Calculated properties

## Hg3Zn3S3TeSe2 in P31m
Stillinger-Weber (force field) results
remark: without LO-TO splitting
ω_max(Γ): 406 1/cm

## bcc Ta, +1.5% biaxial strain parallel to (110)
DFT-PBEsol results
DOS near E_F (about ±0.2 eV): 1.367 states/eV per atom
average Fermi velocity: 5.880 10⁵ m/s
mean in-plane normal stress in the tension-positive convention: 4.146 GPa

## cadmium tin oxide CdSnO3 in R32
DFT-PBEsol results
average electron effective mass: 0.13 m0

## Al4PAs3 in Pmm2
DFT (LDA) results
remark: doubtful
hole effective mass (harmonic mean over directions): 0.277 m0

## TaNb intermetallic in Cmmm, under +1.5% shear between [010] and [001]
DFT-PBEsol results
calculated band gap E_g: 0.0 eV

## Pd3Pb2S2 in R-3m, -1% uniaxial strain along [11-20]
PET-MAD-S 1.6 (machine-learned potential) results
strain-induced change in total energy: 0.395 meV per atom
σ_uniaxial (tensile > 0): -0.546 GPa

## MgO in P42/mnm
DFT-PBEsol results
compression modulus: 110 GPa
experiment: MgO (periclase, Fm-3m): bulk modulus = 160 GPa (isothermal)

## scandium silver selenide ScAgSe2 in R3m
SevenNet-l3i5+D3(BJ) (machine-learned potential) results
formation energy from the elements: -1.1 eV/atom

## sodium nickel oxide Na2NiO2 in I4/mmm
MACE-MPA-0 (machine-learned potential) results
remark: not the ground state
compression modulus: 41 GPa

## zincblende ZnO, -0.5% biaxial strain parallel to (111)
hybrid DFT (HSE06) results
calculated smallest direct gap: 2.307 eV
experiment: unstrained ZnO (zinc blende, F-43m): band gap = 3.27 eV

## tantalum silicide Ta3Si5 in P4/mmm, at 15 gigapascals
r²SCAN+rVV10 results
DOS near E_F (about ±0.2 eV): 0.696 states/eV per atom

## Ba2ZrTiO6 in Pmm2, -0.75% biaxial strain in the (001) plane
rigid-ion Morse (force field) results
remark: doubtful
strain-induced change in total energy: 1.720 meV per atom
mean in-plane normal stress in the tension-positive convention: -2.700 GPa